[SevenNet-l3i5+D3(BJ) (machine-learned potential)] stishovite (SiO2) (P42/mnm): energy per atom referenced to the P213 structure = 73.46 meV atom⁻¹